First-principles data

[DFT-LDA] ZnPd2Ag2Sr2Ge3 (P2), 2 + 2 superlattice: average DOS within approximately ±0.4 eV of the Fermi level = 0.454 states/eV per atom